Calculated properties

formula; symmetry; system; method; remark; result
intermetallic TiAl; P4/mmm; shear displacement of 1/6[11-2] across the (111) slip plane; DFT-r2SCAN; -; slip vector magnitude 1.647 Å
gaseous MoHI(CO)5; -; -; ωB97X-D3(BJ); -; magnitude of the dipole moment 2.88 D
atomic H adsorbed on Ru(0001) precovered with 1.9 chd per nm²; -; 1.59 nm² cell, chd: 1,3-cyclohexadiene; optB88-vdW//rev-vdW-DF2; the same calculation in rev-vdW-DF2 missed its lab check on clean surfaces; ΔEf (vs. H2(g)) -0.50 eV
amorphous In-Ga-Zn oxide (In:Ga:Zn = 5:1:6); -; "In atom (bonded to 6 O; to 5 O without the defect; 2.94 Å from the defect) at an O vacancy holding two H (charge +2; as one H on metal and a hydroxyl; the missing O was bonded to 3 In; nearest metals In at 2.0 Å, In at 2.3 Å, In at 2.6 Å, In at 2.9 Å and In at 3.3 Å)"; HSE06 on r2SCAN geometries; "such values missed their lab check, which had only other elements; a learned potential made the glass"; ¹¹⁵In quadrupolar coupling constant C_Q -209 MHz
amorphous Ta2O5 surface with an OH density of 4.7 nm⁻²; -; "reaction O-H* + MoO2Cl2 → O-MoOCl2(OH)* at a full inhibitor layer of ethanol (bound by EtOH + OH* → C2H5O* + H2O; 4.7 per nm²), less one molecule per cell,, 1.27 nm² cell, gas at 10 Pa"; transition-state theory on HSE06-D3(BJ)//r2SCAN+rVV10; "not checked against measurements; one patch of a glass that a learned potential made; the slab has a lower form; with estimated vibrations"; log10 of the forward rate constant from the adsorbed state (s⁻¹) at 400 °C 9.4
C₃≡Si• defect near the nitrided SiO2/4H-SiC interface on the (0001) and (000-1) faces; -; 0.7 Å into the 4H-SiC from interface 1, the Si face, (0001), of 4H-SiC against nitrided SiO2, total charge 0, reaction: Si• + H2O → Si-OH + H; DFT-r2SCAN; "one path at one site in one model; the bonds that change differ from those named; not checked against measurements"; "formation energy of the initial state from the neutral dangling bond and gas-phase H2O -0.21 eV; ETS relative to neutral DB + H2O(g) 0.61 eV; EFS relative to neutral DB + H2O(g) -0.20 eV"
near-interface oxygen vacancy at Al2O3/4H-SiC(0001); -; 0.8 Å into the amorphous Al2O3 from interface 1, the Si face, (0001), of 4H-SiC against Al2O3, at a site bonded to 1 Al + 1 Si; DFT-HSE06; "one site in one model; a metastable level; includes a wider rearrangement of the stack; this method missed its lab check"; "position of the +1/0 charge transition level relative to the valence-band maximum of 4H-SiC 1.04 eV; ε(+1/0) relative to the conduction band minimum of 4H-SiC, measured downward 2.09 eV; ε(+1/0) − E_VBM, a-Al2O3 2.74 eV; trap depth below the conduction band of amorphous Al2O3, +1/0 transition 2.70 eV"
β-Si3N4(0001) with 6.0 NH2 and 6.0 NH per nm²; -; band of the antisymmetric N-H stretch of weakly hydrogen-bonded NH2 bonded to Si (2 modes per cell) at the reacting site after the step N-H* + Si(nPr)Cl3 → N-Si(nPr)Cl2* + HCl, 1.5 nm² cell; r2SCAN+rVV10; the product may have lower forms; "average bond length for the stretching mode 1.011 Å; interatomic force constant along the bond axis, from the Cartesian Hessian 42.0 eV/Å²; hydrogen-bond length from H to Cl or N 2.41 Å"
Al(N(CH3)3) adsorbed on Rh(111) precovered with 11.9 AlF per nm²; -; 1.01 nm² cell; optB88-vdW//rev-vdW-DF2; "the same calculation in rev-vdW-DF2 missed its lab check on clean surfaces; the layer rearranges into a higher form than its reference, and a lower one may exist; the search may have missed a lower arrangement of the layer"; "formation energy referenced to solid Al and gas-phase CH4, NH3 and H2 3.21 eV; change in adsorption energy relative to the clean surface (positive = weaker binding) 3.45 eV"
wz-GaN:Zn,Zr with 16.7% Zn and 16.7% Zr as percentages of all cation sites; -; (0001) film at -2% biaxial strain, one quasi-random Ga32Zn8Zr8N48 cell, single domain; DFT-r2SCAN; the same calculation in r2SCAN+rVV10 missed its lab check; d33,eff of a clamped film along the film normal 3.52 pm/V
non-crystalline In–Ga–Zn oxide with [In]:[Ga]:[Zn] = 3:2:1; -; "In atom (with a share of the trapped electrons; neighbours O at 2.16, 2.18, 2.20, 2.22 and 2.33 Å; nearest metal Zn at 3.13 Å; 1.8 Å from the defect) at an O vacancy (charge 0; the missing O was bonded to 2 In and 1 Ga; nearest metals In at 1.7 Å, In at 1.8 Å, Ga at 2.4 Å, In at 3.0 Å and Ga at 3.4 Å)"; HSE06 on r2SCAN geometries; "such values missed their lab check, which had only other elements; a learned potential made the glass"; "¹¹⁵In quadrupolar coupling constant C_Q -157 MHz; ηQ 0.72"
intrinsic stacking fault parallel to (111) in randomly alloyed cubic (zinc-blende) Ga0.5Al0.5Sb; -; without segregation; DFT-r2SCAN; this method missed its lab check; stacking fault energy 36.7 mJ/m²
F + Se system (two neutral atoms in free space); -; lowest electronic state found, head-on collision, by centre-of-mass energy; scalar-relativistic PBE0; not checked against measurements; "minimum interatomic separation R_min in a collision at 1000 eV 0.4244 Å; minimum interatomic separation R_min in a collision at 3000 eV 0.2772 Å"
I/Cu(100) with 1.0 I atoms nm⁻² adsorbed on the originally clean surface; -; 1.01 nm² cell; r2SCAN+rVV10; from a provisional projection; "average I–Cu ICOHP of added I bonded to 4 Cu -0.96 eV; average I–Cu ICOBI of added I atoms coordinated to 4 Cu 0.16"
aqueous In–N oxidation reaction between H2O2 and the InCl2(H2O)–NH2 molecular cluster model of InN; -; 3 further explicit waters, etchant at 1 mol/L, multistep oxidation; LC-ωPBE-D3(BJ)/SMD//B3LYP-D4; "this method missed its lab check; the change with temperature is unreliable; the metal has fewer neighbors than in many solids, so may react far more easily than its film; the metal may hold too few waters; ωB97M-V's barriers on metals are below measured ones"; log10 of the Eyring rate constant per bond (s⁻¹) at 80 °C and 1 M etchant -13.0
GaN (gallium nitride); -; platinum on the gallium site (Pt_{Ga}), neutral, 3 unpaired electrons; HSE06 (partly with r2SCAN force constants) + T-matrix; "not checked against measurements; leaves out scattering by the defect's spin or reorientation"; ν_res for phonon scattering 2.2 THz
W; Im-3m; freestanding 3.01-nm-thick (100)-oriented thin film, 19 atomic layers; PBEsol on rescaled r2SCAN geometries; -; electronic density of states at the Fermi energy, N(EF) 0.619 states/(eV atom)
second activated complex formed as H3PO4 splits the aluminum–oxygen bond of Al(OH)2(H2O)-OAl(OH)2(H2O) (a cluster mimicking Al2O3) in aqueous solution; -; "3 further explicit waters, etchant at 1 mol/L, a path on which the metal first binds the new group; at this point: Al-O breaks"; ωB97M-V/SMD//B3LYP-D4; -; "Al–O(leaving group) Wiberg bond index 0.07; intrinsic atomic orbital partial charge on the central aluminum atom 1.56 e; IAO partial charge of the leaving oxygen atom -0.97 e"
gas-phase dissociative ionization e⁻ + InBr3(PMe3) → InBr3⁺ + PMe3 + 2 e⁻; -; -; ωB97M-V//ωB97X-D3(BJ); not checked against measurements; Eth (thermochemical, 0 K) 11.61 eV
an N dangling bond (backed by two Si) near the interface of nitrided SiO2 on Si(001); -; 1.9 Å into the amorphous SiO2 from interface 2, total charge 0, reaction: N-H + H′2 → N-H′ + HH′; HISS; "one path at one site in one model; the same calculation in HSE06 missed its lab check"; "activation energy of the forward reaction 3.81 eV; reverse barrier 3.81 eV; reaction energy 0.00 eV"
tetragonal (P42/nmc) ZrO2 with Ca on 9.38% of the cation sites and compensating vacancies on 4.69% of the O sites; -; stress-free, one quasi-random Zr29Ca3O61 cell; DFT-HSE06; "not checked against measurements; the tetragonal cell is distorted, and is tetragonal only on average"; "shortest pseudocubic lattice parameter 5.101 Å; intermediate pseudo-cubic cell parameter 5.122 Å; longest cell edge in the pseudocubic setting 5.152 Å"
gas-phase dissociation TiCl3(OtBu)⁺ → TiCl2(OtBu)⁺ + Cl; -; -; ωB97M-V//ωB97X-D3(BJ); "not checked against measurements; the ion is at best metastable"; energy of dissociation at 0 K 1.86 eV
WSi2 (tungsten silicide); I4/mmm; platinum impurity atoms dissolved, rich limits set by the pure elements or spontaneous vacancies, ignoring other compounds; PBEsol on r2SCAN geometries; "the same calculation in r2SCAN missed its lab check; may not be converged with the cell's size; this route is in doubt"; "equilibrium activation energy Q for diffusion via W vacancies in the W-rich limit, measured from its lowest-energy site 9.98 eV; W-rich equilibrium activation enthalpy of diffusion via V_Si, with its most stable site as the zero of energy 2.30 eV; Si-rich equilibrium activation enthalpy of diffusion via V_W, with its most stable site as the zero of energy 8.02 eV; equilibrium activation energy Q for diffusion via Si vacancies in the Si-rich limit, measured from its lowest-energy site 4.36 eV"
gas-phase dissociative ionization e⁻ + CMe2 → CMe + CH3⁺ + 2 e⁻; -; -; CCSD(T)//ωB97X-D3(BJ); "not checked against measurements; a ground state's spin is unsure"; Eth (thermochemical, 0 K) 13.29 eV
gas-phase dissociative ionization e⁻ + Ga(C5Me5)Me → GaMe⁺ + C5Me5 + 2 e⁻; -; -; r2SCAN-D4//ωB97X-D3(BJ); not checked against measurements; Eth (thermochemical, 0 K) 8.87 eV
C + Nb system (two neutral atoms in free space); -; lowest electronic state found, relative to the separate atoms; scalar-relativistic ωB97M-V; not checked against measurements; "two-body interaction energy at 0.4 Å separation 991.7 eV; two-body interaction energy at 0.45 Å separation 717.1 eV; two-body interaction energy at 0.5 Å separation 532.0 eV; two-body interaction energy at 0.6 Å separation 307.8 eV; two-body interaction energy at 0.7 Å separation 180.7 eV; two-body interaction energy at 0.8 Å separation 104.8 eV"
one N atom replacing one O atom in amorphous In-Ga-Zn oxide (In:Ga:Zn atomic ratio 2:2:1); -; at an O site originally bonded to In at 2.04 Å, In at 2.06 Å, In at 2.07 Å, Fermi level at the conduction band minimum, against ½N2 and ½O2; DFT-HSE06; "a learned potential made the glass; not checked against measurements, and a related check on crystals missed; a single hole may be bound too weakly; one site in one model"; defect formation energy, q = 0 4.86 eV
amorphous In-Ga-Zn oxide (In:Ga:Zn = 1:1:4); -; "O atom (bonded to 2 In and 2 Zn; 3.69 Å from the defect) at interstitial H (charge -1; as a hydroxyl; nearest metals Zn at 2.2 Å, Zn at 2.3 Å, In at 2.5 Å, Zn at 2.7 Å and Zn at 2.9 Å)"; LAK on r2SCAN geometries; "such values missed their lab check; a learned potential made the glass; metals trap two of the electrons, and in HSE06 such forms are almost never as stable as charge +1; includes a lasting rearrangement of the glass"; C_Q(¹⁷O) 2.96 MHz
free-standing fluorite (Fm-3m) CeO2(111) slab with 8 cation layers; -; bare; one-shot HSE06 on r2SCAN+rVV10 orbitals and geometries; not checked against measurements; "surface energy γ (mean of both faces) 0.80 J/m^2; energy relative to the bulk cubic (fluorite, Fm-3m) phase 158.7 meV per cation"
adsorbed CH2CH on Ir(111) with preadsorbed CH3C at 3.9 per nm²; -; 1.03 nm² cell; optB88-vdW//rev-vdW-DF2; "the same calculation in rev-vdW-DF2 missed its lab check on clean surfaces; an adsorbed state may be short-lived"; change in adsorption energy relative to the clean surface (positive = weaker binding) 0.22 eV
Rh3Pb2S2 (rhodium lead sulfide); R-3m; r2SCAN structure; r2SCAN + spin-orbit coupling; -; "G/A (ballistic) across (0001) 0.314 ×10¹⁵ S/m²; G/A (ballistic) across (10-10) 0.345 ×10¹⁵ S/m²; G/A (ballistic) across (11-20) 0.344 ×10¹⁵ S/m²; G/A (ballistic) across (10-11) 0.347 ×10¹⁵ S/m²"
4H-SiC; P6_3mc; defect pair of a nitrogen interstitial and a nitrogen interstitial (N_{i}–N_{i}), 4H polytype, charge 0, C1 symmetry; HSE06 at r2SCAN's lattice; -; "d_min(N–C) at the defect 1.428 Å; 2nd smallest bond length r(N–C) at the defect centre 1.452 Å"